An In atom (with a share of the trapped electrons; neighbours O at 2.08, 2.30, 2.40 and 2.42 Å; nearest metal Zn at 2.78 Å; 4.0 Å from the defect) at interstitial H (charge -1; as a hydroxyl; nearest metals Ga at 2.4 Å, Zn at 2.5 Å, Ga at 2.6 Å, Zn at 2.6 Å and Zn at 3.0 Å) in a-InGaZnO4 at a low density of 5.24 g/cm³ was studied in r2SCAN ΔSCF (remark: not checked against measurements; a learned potential made the glass; metals trap two of the electrons, and in HSE06 such forms are almost never as stable as charge +1; includes a lasting rearrangement of the glass; without the cell's charged background, about 0.2 eV higher per unit of positive charge), where its In 3d core-level binding energy shift relative to the In average in the defect-free film equals -0.09 eV.